Q: What does MACE-MPA-0 (machine-learned potential) give for In7Te10 (R32)?
A: The formation energy is -0.4 eV/atom.